MoPt5Cu4 (P4/mmm), -1% biaxial strain in the (001) plane / r²SCAN / electronic density of states near the Fermi level (within about 0.2 eV) 0.689 states/eV per atom / ΔE vs. the undeformed cell 2.159 meV atom⁻¹ / mean biaxial stress (tension positive) -2.526 GPa
Ta2Nb3Ti2 (No. 166) / r²SCAN / electronic density of states near the Fermi level (within about 0.2 eV) 1.634 states/eV per atom
Mg4Pb (No. 164) / r²SCAN-L / electronic density of states near the Fermi level (within about 0.2 eV) 0.379 states/eV per atom
Pt3TeSe3S2 (No. 8), (010) biaxial strain, ε∥ = -4.5%, ε⊥ = 0 / PBEsol / electronic density of states near the Fermi level (within about 0.2 eV) 0.251 states/eV per atom / ΔE vs. the undeformed cell 42.41 meV atom⁻¹ / mean biaxial stress (tension positive) -8.089 GPa
Ta4VWMn2 (P4/mmm), +3% biaxial strain in the (001) plane / r²SCAN / electronic density of states near the Fermi level (within about 0.2 eV) 0.764 states/eV per atom / mean biaxial stress (tension positive) 11.42 GPa
Mn2Au3 (No. 139), biaxially strained by +3% in the (001) plane / LDA / electronic density of states near the Fermi level (within about 0.2 eV) 0.496 states/eV per atom / near-EF spin polarization -33.03 % / highest spin magnetic moment among all atomic sites 3.603 μ_B / ΔE vs. the undeformed cell 14.41 meV atom⁻¹ / mean biaxial stress (tension positive) 5.220 GPa
Zr4RuRh (P4/mmm) / WC / electronic density of states near the Fermi level (within about 0.2 eV) 0.786 states/eV per atom
RbOsOBr4 (No. 12), constrained to the KOsOBr4 lattice / TASK (remark: doubtful: the average over energy may be far from the value at the Fermi level itself, and can even change the other way) / electronic density of states near the Fermi level (within about 0.2 eV) 0.828 states/eV per atom
ScTiMn4 (No. 123) / PBEsol / electronic density of states near the Fermi level (within about 0.2 eV) 1.031 states/eV per atom / near-EF spin polarization 17.23 % / highest spin magnetic moment among all atomic sites 0.890 μ_B
Sc3S4 (No. 12), biaxially strained by -1.5% in the (010) plane / AM05 / electronic density of states near the Fermi level (within about 0.2 eV) 0.293 states/eV per atom
CaInSn (P63/mmc), at 0.5 GPa / PBEsol (remark: doubtful) / electronic density of states near the Fermi level (within about 0.2 eV) 0.342 states/eV per atom
TaRuCo2 (I4/mmm), +1.6% biaxial strain in the (001) plane, other dimensions held / mBEEF / electronic density of states near the Fermi level (within about 0.2 eV) 0.728 states/eV per atom / average vF 3.247 10⁵ m/s
TiSe2 (No. 186), at p = 3 GPa / GFN1-xTB (tight binding) (remark: doubtful: it relaxed to a cell whose proportions differ from the given one's by over 8%) / electronic density of states near the Fermi level (within about 0.2 eV) 2.087 states/eV per atom
SrScSb (No. 139) / LDA / electronic density of states near the Fermi level (within about 0.2 eV) 1.273 states/eV per atom
Ce2PdRh5B2 (I4/mmm) / PBEsol (remark: doubtful) / electronic density of states near the Fermi level (within about 0.2 eV) 1.672 states/eV per atom
Zr3Ga (No. 221) / AM05+SOC / electronic density of states near the Fermi level (within about 0.2 eV) 0.728 states/eV per atom